Calculated properties

formula  system  method  remark  maximum Ti–C bond distance in the adsorbate [Å]  maximum C–C bond distance in the adsorbate [Å]
Ti(CH3)2Cp2 adsorbed on Si-terminated C54-TiSi2(111) precovered with 7.7 CH3 per nm²  1.82 nm² cell  rev-vdW-DF2  the surface itself rearranges  2.44  1.42